First-principles data

Formula; Space group; System; Functional; Remark; Result
CaGeO3 perovskite; Pnma, No. 62; Cu substitutional on Ca (Cu_Ca), 1 in 8; r²SCANh; doubtful; computed largest gap near E_F 2.235 eV
NbB3; C2/c, No. 15; W substitutional on Nb (W_Nb), 25% W; r²SCAN; -; near-Fermi-level density of states (DOS, window half-width ≈ 0.4 eV) 0.244 states/eV per atom
Ni4MnY2P3; P-4m2, No. 115; neutral missing Ni atom (v_Ni) (site 2 of 3), 40-atom cell, from the pure elements; r²SCAN; -; energy of formation 1.0 eV
Sb3AsTe3; C2/m, No. 12; neutral missing As atom (v_As), 42-atom cell, from the pure elements; rev-vdW-DF2; doubtful: it includes the strain energy of another functional's geometry; energy of formation 1.4 eV
HfRhCuZn; F-43m; (110) surface, 4.4 Å film; r²SCAN; -; near-Fermi-level density of states (DOS, window half-width ≈ 0.2 eV) 0.761 states/eV per atom
ordered Sr2Al2.5Ga0.5; Amm2, No. 38; -; BLYP; doubtful: it includes the strain energy of another functional's geometry; ΔH_f -0.5 eV/atom
HfNi6Ge6; P6/mmm; (10-11) surface, 7.6 Å film; r²SCAN; -; surface energy 1.3 J/m^2
ZrIrGa2; Cmcm; -; SevenNet-l3i5 (machine-learned potential); -; bulk modulus B 144 GPa
CoTi(001) slab; Cmcm, No. 63; 4.0 Å film; GGA-PBEsol; -; near-Fermi-level density of states (DOS, window half-width ≈ 0.2 eV) 1.044 states/eV per atom
NiPt2Fe; P4/mmm, No. 123; Co substitutional on Fe (Co_Fe), 25% Co; PBEsol+DMFT; -; "maximum long-time d-shell magnetic moment in the paramagnetic phase 2.765 μ_B; largest unscreened (instantaneous) d-shell local moment 2.946 μ_B"
AuAgBaS2; C2/m, No. 12; -; GGA-PBEsol; -; "computed largest gap near E_F 0.517 eV; computed HOMO-LUMO energy gap ΔE_HL 0.517 eV"
Hf2ZnC; P63/mmc; (10-10) surface, 14.0 Å film; r²SCAN; -; workfunction 3.9 eV
In2Mg2Co; P4/mmm, No. 123; -; LAK; -; volume per atom 24 A^3/atom
Co2WNbTi2; I4/mmm, No. 139; -; GGA-PBEsol; -; "near-Fermi-level density of states (DOS, window half-width ≈ 0.4 eV) 0.984 states/eV per atom; G_Hill 54.47 GPa; polycrystalline Young's modulus (Hill) 150.2 GPa; highest Γ-point phonon frequency of the simulation cell 308.4 1/cm; Ti3WCo2–Nb3WCo2 mixing energy (P4/mmm endmembers as reference) -21.33 meV per atom; polycrystalline Poisson's ratio ν (Hill average) 0.379"
Zn6Se5Te; P31m; -; OFR2; doubtful: it includes the strain energy of another functional's geometry; ΔH_f -0.7 eV/atom
UNi4Zn; F-43m; neutral U-on-Zn antisite, 24-atom cell, from the pure elements; MS1; doubtful: it includes the strain energy of another functional's geometry; energy of formation 0.7 eV
CdCu2GeS4; I-42m, No. 121; -; PET-OMat-S+D3(BJ) (machine-learned potential); -; "G_Hill 25.88 GPa; polycrystalline Young's modulus (Hill) 69.98 GPa; C11 103.3 GPa; C12 73.63 GPa; C13 67.67 GPa; C33 89.35 GPa"
ordered Sn0.25Ge0.5Si0.25O2; Cmmm, No. 65; neutral missing O atom (v_O) (next to 2 Ge and 1 Sn), 24-atom cell; r²SCAN; -; "mean radial shift ⟨Δr⟩ of the defect's first neighbours (negative if inward) -0.174 Å; maximum change in position of a host atom 0.684 Å"
ordered HfTaSe3.5Te0.5; Pm, No. 6; Bi substitutional on Se (Bi_Se) (site 5 of 7), 1 in 14; HSE06+D3(BJ); -; near-Fermi-level density of states (DOS, window half-width ≈ 0.4 eV) 0.353 states/eV per atom
B19 PtTi; -; -; r²SCAN; -; "near-Fermi-level density of states (DOS, window half-width ≈ 0.2 eV) 0.860 states/eV per atom; mean magnitude of the group velocity on the Fermi surface 3.774 10⁵ m/s"
ordered Rb0.5Li0.5Br; P4/nmm, No. 129; Te substitutional on Br (Te_Br) (6-fold site), 1 in 16; GGA-PBEsol; -; "total magnetization of the cell 1 μ_B; maximum spin magnetic moment on a single atom 0.474 μ_B"
Ga5Zn3; R-3m, No. 166; Ag substitutional on Zn (Ag_Zn), 1 in 12; HSE; doubtful; near-Fermi-level density of states (DOS, window half-width ≈ 0.4 eV) 0.312 states/eV per atom
ScMg7; Fm-3m, No. 225; neutral missing Sc atom (v_Sc), 64-atom cell; r²SCAN; -; near-Fermi-level density of states (DOS, window half-width ≈ 0.4 eV) 0.648 states/eV per atom
W3VN4; Imm2, No. 44; -; HSE; doubtful: it includes the strain energy of another functional's geometry; ΔH_f -0.4 eV/atom